Computed values

compound & symmetry & case & functional & remark & total EPC strength λ & electronic mean free path at T = 300 K [nm] \\
\hline
W2IrNi & Pmmm & - & r2SCAN meta-GGA & - & 0.407 & 7.689 \\
Al2NP & P-4m2 & -0.8% uniaxial strain along [100] & DFT (PBEsol) & doubtful & 0.174 & 22.94 \\
BaZn & Pm-3m, #221 & - & DFT (PBEsol) & - & 0.531 & 5.637 \\
Ni2SnZr & Fm-3m, #225 & - & DFT (PBEsol) & - & 0.758 & 2.721 \\